DFT results

Calculations on tetragonal LaScZrIr₂ (I-4m2) with r2SCAN yield an avg. Bader vol. (La) of 23.1 Å3, an avg. Bader vol. (Sc) of 11.3 Å3, an avg. Bader vol. (Zr) of 15.8 Å3 and an avg. Bader vol. (Ir) of 31.0 Å3.
Calculations on monoclinic GdYBr₆ (C2) with r2SCAN+rVV10 yield an avg. Bader vol. (Gd) of 16.9 Å3, an avg. Bader vol. (Y) of 14.6 Å3 and an avg. Bader vol. (Br) of 40.5 Å3.
With r2SCAN, we obtain for triclinic Ga₄Al₂Sn (P-1) an avg. Bader vol. (Ga) of 19.8 Å3, an avg. Bader vol. (Al) of 14.2 Å3 and an avg. Bader vol. (Sn) of 24.6 Å3.
Calculations on tetragonal Sc₂WRh₅B₂ (P4/mbm) with r2SCAN yield an avg. Bader vol. (Sc) of 9.9 Å3, an avg. Bader vol. (W) of 15.5 Å3, an avg. Bader vol. (Rh) of 17.0 Å3 and an avg. Bader vol. (B) of 7.6 Å3.
With r2SCAN, we obtain for tetragonal Ti₅Ru₄Pd (P4/mmm) an avg. Bader vol. (Ti) of 9.3 Å3, an avg. Bader vol. (Ru) of 19.9 Å3 and an avg. Bader vol. (Pd) of 20.1 Å3.
Calculations on hexagonal NaNi₄(CO₃)₃(OH)₃·3H₂O (P6₃) with r2SCAN+U+rVV10 yield an avg. Bader vol. (Na) of 7.7 Å3, an avg. Bader vol. (Ni) of 8.9 Å3, an avg. Bader vol. (H) of 1.9 Å3, an avg. Bader vol. (C) of 3.4 Å3 and an avg. Bader vol. (O) of 13.7 Å3.
With r2SCAN+rVV10, we obtain for Ag2Te3Se4 (C2/c) an avg. Bader vol. (Ag) of 21.4 Å3, an avg. Bader vol. (Te) of 30.9 Å3 and an avg. Bader vol. (Se) of 28.5 Å3.
Calculations on tetragonal CaIr₄Zn₈ (I4/mmm) with r2SCAN yield an avg. Bader vol. (Ca) of 12.8 Å3, an avg. Bader vol. (Ir) of 20.8 Å3 and an avg. Bader vol. (Zn) of 13.5 Å3.
Calculations on hexagonal La₈Te (P-62m) with r2SCAN yield an avg. Bader vol. (La) of 36.8 Å3 and an avg. Bader vol. (Te) of 38.2 Å3.
With r2SCAN, we obtain for monoclinic VMoAu (C2/m) an avg. Bader vol. (V) of 11.9 Å3, an avg. Bader vol. (Mo) of 16.7 Å3 and an avg. Bader vol. (Au) of 18.6 Å3.
With r2SCAN+U, we obtain for monoclinic Mg₂Ti₇O₁₅ (P2₁/m) an avg. Bader vol. (Mg) of 4.7 Å3, an avg. Bader vol. (Ti) of 7.3 Å3 and an avg. Bader vol. (O) of 14.4 Å3.
Calculations on orthorhombic NbRh₅Pt₆ (Immm) with r2SCAN yield an avg. Bader vol. (Nb) of 11.2 Å3, an avg. Bader vol. (Rh) of 13.9 Å3 and an avg. Bader vol. (Pt) of 16.1 Å3.
Calculations on monoclinic Li₂Ni₂PtO₆ (C2/m) with r2SCAN+U yield an avg. Bader vol. (Li) of 3.1 Å3, an avg. Bader vol. (Ni) of 7.7 Å3, an avg. Bader vol. (Pt) of 12.4 Å3 and an avg. Bader vol. (O) of 12.4 Å3.
Calculations on monoclinic ScPd₂Au₂ (C2/m) with r2SCAN yield an avg. Bader vol. (Sc) of 10.0 Å3, an avg. Bader vol. (Pd) of 17.3 Å3 and an avg. Bader vol. (Au) of 19.6 Å3.
With r2SCAN, we obtain for tetragonal SrAu₃Sn (I4mm) an avg. Bader vol. (Sr) of 20.1 Å3, an avg. Bader vol. (Au) of 26.6 Å3 and an avg. Bader vol. (Sn) of 22.3 Å3.
With r2SCAN, we obtain for tetragonal V₅W₂Cr (I4/mmm) an avg. Bader vol. (V) of 11.3 Å3, an avg. Bader vol. (W) of 19.8 Å3 and an avg. Bader vol. (Cr) of 13.8 Å3.